monoclinic ZrPtNi₃Pd [Cm], Cm ordering, 33% unlike pairs by HSE06 hybrid DFT → density of states N(E) averaged over approximately EF ± 0.4 eV 0.534 states/eV per atom
orthorhombic InSb [Cmcm], +1% (010) biaxial strain by HSE06 hybrid DFT → density of states N(E) averaged over approximately EF ± 0.4 eV 0.332 states/eV per atom
rhombohedral Ge₆PbSe₈ [R3̄] by rev-vdW-DF2 → density of states N(E) averaged over approximately EF ± 0.4 eV 0.387 states/eV per atom
triclinic Ti₈FeCo₃In₄ [P1] by r2SCAN meta-GGA → density of states N(E) averaged over approximately EF ± 0.4 eV 0.806 states/eV per atom
tetragonal GdMoO₄ [I4₁/amd] by r2SCAN meta-GGA → density of states N(E) averaged over approximately EF ± 0.4 eV 0.353 states/eV per atom, spin polarisation in the vicinity of the Fermi level 86.38 %, max. atomic spin moment ms 6.770 μ_B
trigonal AlGa₅N₅As [P3m1], at p = 12 GPa by r2SCAN meta-GGA → density of states N(E) averaged over approximately EF ± 0.4 eV 0.101 states/eV per atom
tetragonal Cu₁₂Zn₃Sn [P4/mmm] by r2SCAN meta-GGA → density of states N(E) averaged over approximately EF ± 0.4 eV 0.272 states/eV per atom
orthorhombic Ti₅Ni₆Al [Immm] by r²SCAN+rVV10 → density of states N(E) averaged over approximately EF ± 0.4 eV 1.022 states/eV per atom
trigonal Hf₂ZrTaS₈ [P3m1], at p = 8 GPa by optPBE-vdW → density of states N(E) averaged over approximately EF ± 0.4 eV 0.237 states/eV per atom
triclinic W₆Mo₃Cr₃C₇N₅ [P1], +0.5% (001) biaxial strain by DFT (PBEsol) → density of states N(E) averaged over approximately EF ± 0.4 eV 0.332 states/eV per atom, E_strained − E_unstrained 1.159 meV atom⁻¹, mean in-plane stress σ∥ (positive = tensile) 3.828 GPa
monoclinic NbTa₃C₂ [C2/m], (001) biaxial strain, ε∥ = +3%, ε⊥ = 0 by DFT (PBEsol) → density of states N(E) averaged over approximately EF ± 0.4 eV 0.334 states/eV per atom, E_strained − E_unstrained 44.27 meV atom⁻¹, mean in-plane stress σ∥ (positive = tensile) 16.14 GPa
Co6NiTa2V2 [P3m1] by HSE06 hybrid DFT → density of states N(E) averaged over approximately EF ± 0.4 eV 0.415 states/eV per atom
NiSbO4 [I41md], on the lattice of NiPO4 by DFT (PBEsol) → density of states N(E) averaged over approximately EF ± 0.4 eV 0.254 states/eV per atom, spin polarisation in the vicinity of the Fermi level -13.42 %, max. atomic spin moment ms 0.653 μ_B
Cs3RbO8 [C2] by DFT-LDA → density of states N(E) averaged over approximately EF ± 0.4 eV 1.281 states/eV per atom
orthorhombic TaSn₂ [Fddd] by OFR2 → density of states N(E) averaged over approximately EF ± 0.4 eV 0.504 states/eV per atom
Be4CdSnS6 [P2/m] by MS-PBEl → density of states N(E) averaged over approximately EF ± 0.4 eV 0.036 states/eV per atom
rhombohedral Y₈Te₃ [R3̄m], at p = 8 GPa by LDA (VWN) → density of states N(E) averaged over approximately EF ± 0.4 eV 1.039 states/eV per atom
hexagonal HfW₂ [P6₃/mmc] by BEEF-vdW → density of states N(E) averaged over approximately EF ± 0.4 eV 0.537 states/eV per atom
L10 PtMn by WC (remark: doubtful: the run may have ended in a false, metastable or unconverged electronic or spin state) → density of states N(E) averaged over approximately EF ± 0.4 eV 0.631 states/eV per atom, max. atomic spin moment ms 3.424 μ_B; vs measured: ordered moment 4.3 μB (for Mn, atomically ordered)
Nb2NiAl3 [P63/mmc], +1.2% biaxial strain in the (10-10) plane by r2SCAN meta-GGA → density of states N(E) averaged over approximately EF ± 0.4 eV 0.473 states/eV per atom, E_strained − E_unstrained 4.664 meV atom⁻¹, mean in-plane stress σ∥ (positive = tensile) 4.346 GPa
tetragonal Pt₉AlSn₂ [P4/mmm] by r2SCAN meta-GGA → density of states N(E) averaged over approximately EF ± 0.4 eV 0.388 states/eV per atom
Sn2Si4C3Ge3 [Pmm2] by BEEF-vdW → density of states N(E) averaged over approximately EF ± 0.4 eV 0.048 states/eV per atom
monoclinic Hf₄Pt₂In₅ [P2/m], -1.5% (001) biaxial strain by r2SCAN meta-GGA → density of states N(E) averaged over approximately EF ± 0.4 eV 0.476 states/eV per atom, E_strained − E_unstrained 5.086 meV atom⁻¹, mean in-plane stress σ∥ (positive = tensile) -2.168 GPa
orthorhombic Au₇AgPdSn₃ [Imm2] by r2SCAN meta-GGA → density of states N(E) averaged over approximately EF ± 0.4 eV 0.270 states/eV per atom
tetragonal HfTiAg₁₀ [I4/mmm], +0.5% [001] uniaxial strain by r2SCAN meta-GGA → density of states N(E) averaged over approximately EF ± 0.4 eV 0.550 states/eV per atom, E_strained − E_unstrained 0.111 meV atom⁻¹, σ (uniaxial, tension positive) 0.262 GPa
monoclinic Cu₃Si₂GeP₆ [C2] by LAK → density of states N(E) averaged over approximately EF ± 0.4 eV 0.323 states/eV per atom
orthorhombic Ir₂Rh₄Al₃Ga₃ [Pmmm], +2.4% [100] uniaxial strain by vdW-DF-C09 (remark: doubtful: the average over energy may be far from the value at the Fermi level itself, and can even change the other way) → density of states N(E) averaged over approximately EF ± 0.4 eV 0.343 states/eV per atom
Zr3TaSe8 [P2/m] by GFN1-xTB (tight binding) (remark: doubtful: it relaxed to a cell whose proportions differ from the given one's by over 8%) → density of states N(E) averaged over approximately EF ± 0.4 eV 0.705 states/eV per atom, total energy with respect to the R3̄m-ordered phase 22.80 meV atom⁻¹
hexagonal Ti₇NbS₈ [P6̄m2] by DFT (PBEsol) → density of states N(E) averaged over approximately EF ± 0.4 eV 0.386 states/eV per atom
orthorhombic SrAg₃ [Pnma] by optB88-vdW → density of states N(E) averaged over approximately EF ± 0.4 eV 0.393 states/eV per atom
monoclinic Cu₄NiSi₂S₇ [C2], at p = 1.5 GPa by DFT (PBEsol) → density of states N(E) averaged over approximately EF ± 0.4 eV 0.451 states/eV per atom, spin polarisation in the vicinity of the Fermi level -15.80 %, max. atomic spin moment ms 0.636 μ_B
trigonal Ga₅AlN₂Sb₄ [P3m1] by rSCAN → density of states N(E) averaged over approximately EF ± 0.4 eV 0.132 states/eV per atom